Computed values

low-density amorphous structure of InGaZnO4 at 5.24 grams per cubic centimetre, Zn atom (neighbours O at 1.98, 1.99 and 2.01 Å; H at 1.73 Å; nearest metal Ga at 3.13 Å; 1.73 Å from the defect) at interstitial H (charge -1; as H on metal; nearest metals Zn at 1.7 Å, Zn at 1.8 Å, Zn at 3.5 Å, Ga at 3.6 Å and In at 3.7 Å) by HSE06 ΔSCF on r2SCAN geometries (remark: not checked against measurements; a learned potential made the glass; usually not the lowest form at this charge; includes a lasting rearrangement of the glass; without the cell's charged background, about 0.2 eV higher per unit of positive charge) -> core-level Zn 2p binding-energy shift (relative to its element's mean in the defect-free film) -0.58 eV